triclinic WCrCa2O6 (P-1, #2) was studied in r2SCAN+U, where its calculated band gap equals 0.91 eV.
triclinic Ti8MgO16 (P1, #1) was studied in r2SCAN+U, where its mean Bader charge (Mg) equals 1.74 e, its mean Bader charge (Ti) equals 2.31 e and its mean Bader charge (O) equals -1.27 e.
Within r2SCAN meta-GGA, rhombohedral InZn3La4 (R-3m, #166) is found to have a permittivity at 633 nm (ε1) of -3.5 and a permittivity at 633 nm (ε2) of 22.
orthorhombic RuTaZr (Cmcm, #63) was studied in r2SCAN meta-GGA, where its states at the Fermi level per eV per atom of its element (Zr 4d) equals 0.33, its states at the Fermi level per eV per atom of its element (Ta 5d) equals 0.44 and its states at the Fermi level per eV per atom of its element (Ru 4d) equals 0.17.
Within r2SCAN meta-GGA, HfTaMn (I4mm) is found to have a permittivity at 633 nm (ε1) of 8.5 and a permittivity at 633 nm (ε2) of 28.
Within r2SCAN+U, orthorhombic CoNaRb2F6 (Immm, #71) is found to have an electrons per atom (filled shells, Rb 4p) of 6.0, a band centre from the valence band top (filled shells, Rb 4p) of -7.26 eV, an electrons per atom (filled shells, Co 3d) of 6.6, a band centre from the valence band top (filled shells, Co 3d) of -4.22 eV, an electrons per atom (filled shells, F 2p) of 5.7 and a band centre from the valence band top (filled shells, F 2p) of -1.80 eV.
Within r2SCAN+U+rVV10, rhombohedral Mn3CuO8 (R-3m, #166) is found to have a formation energy of -1.34 eV per atom.
Within r2SCAN meta-GGA, tetragonal Ca3Rb4H10 (I4/mmm, #139) is found to have a nearest neighbours (Ca–H) of 2.25 Å and a nearest neighbours (Rb–H) of 2.90 Å.